Calculated properties

* bare C54-TiSi2(001) versus amorphous SiO2 with 4.1 OH per nm², initial uptake of MoCl5 after the inhibitor trimethoxy(propyl)silane (100 Pa; a layer with a one-molecule gap in each cell wherever it stays), precursor at 10 Pa: transition-state theory on optB88-vdW//r²SCAN+rVV10 (no better than guessing on published processes) (remark: r2SCAN+rVV10 missed its lab check on sticking probabilities; first steps on ideal surfaces, not a film's selectivity; one patch of a glass that a learned potential made; the slab has a lower form; this approach missed its lab check on selectivity; uptake on SiO2 may be too low; uptake on TiSi2(001) is rough) log10 of the uptake rate on TiSi₂(001) over that on SiO₂ at 250 °C 2.3, log10 of the uptake rate on TiSi₂(001) over that on SiO₂ at 400 °C 2.9, log10 of the uptake rate on TiSi₂(001) over that on SiO₂ at 550 °C 1.0